First-principles data

Formula & Space group & Case & Functional & Root-mean-square displacement of Cu along one axis at 298 K by r2SCAN [Å] \\
\hline
CuKTe & P63/mmc & element: Cu & r2SCAN+rVV10, harmonic & 0.121 \\